{"compound": "Sn4Ag3ScLa2", "space_group": "P-4m2", "method": "r²SCAN", "resistivity times mean free path along worst axis [×10⁻¹⁶ Ω m²]": 149}
{"compound": "BaCa3Ag2", "space_group": "C2/m", "method": "r²SCAN", "resistivity times mean free path along worst axis [×10⁻¹⁶ Ω m²]": 34.2}
{"compound": "Al2PtZr2", "space_group": "P4/mbm", "method": "r²SCAN", "resistivity times mean free path along worst axis [×10⁻¹⁶ Ω m²]": 45.4}
{"compound": "BaMg2Zn4Al", "space_group": "R-3m", "method": "r²SCAN", "resistivity times mean free path along worst axis [×10⁻¹⁶ Ω m²]": 48.3}
{"compound": "Sc4RhGa2Al", "space_group": "R-3m", "method": "r²SCAN", "resistivity times mean free path along worst axis [×10⁻¹⁶ Ω m²]": 20.3}
{"compound": "IrMn5", "space_group": "Amm2", "method": "r²SCAN", "resistivity times mean free path along worst axis [×10⁻¹⁶ Ω m²]": 28.4}
{"compound": "Au4Mg2YCa", "space_group": "P4/mmm", "method": "r²SCAN", "resistivity times mean free path along worst axis [×10⁻¹⁶ Ω m²]": 10.8}
{"compound": "Al2Ir3V", "space_group": "P4/mmm", "method": "r²SCAN", "resistivity times mean free path along worst axis [×10⁻¹⁶ Ω m²]": 18.6}
{"compound": "InPt2Eu2", "space_group": "C2/c", "method": "r²SCAN", "resistivity times mean free path along worst axis [×10⁻¹⁶ Ω m²]": 39.1, "spin polarisation of current [%]": -4}
{"compound": "Sn4ZnMg5", "space_group": "P4/mmm", "method": "r²SCAN", "resistivity times mean free path along worst axis [×10⁻¹⁶ Ω m²]": 9.57}
{"compound": "Pt6Sc5Ca", "space_group": "Cmmm", "method": "r²SCAN", "resistivity times mean free path along worst axis [×10⁻¹⁶ Ω m²]": 10.8}
{"compound": "GaCuCoLa2", "space_group": "P21/m", "method": "r²SCAN", "resistivity times mean free path along worst axis [×10⁻¹⁶ Ω m²]": 50.5}
{"compound": "Pr4C2Cl5", "space_group": "Immm", "method": "r²SCAN", "resistivity times mean free path along worst axis [×10⁻¹⁶ Ω m²]": 571}
{"compound": "Pt3ZrSi2", "space_group": "C2/m", "method": "r²SCAN", "resistivity times mean free path along worst axis [×10⁻¹⁶ Ω m²]": 71.8}
{"compound": "Fe2YGe2", "space_group": "I4/mmm", "method": "r²SCAN", "resistivity times mean free path along worst axis [×10⁻¹⁶ Ω m²]": 20.7, "spin polarisation of current [%]": 64}
{"compound": "IrCoTe6", "space_group": "R-3", "method": "r²SCAN", "resistivity times mean free path along worst axis [×10⁻¹⁶ Ω m²]": 30.7}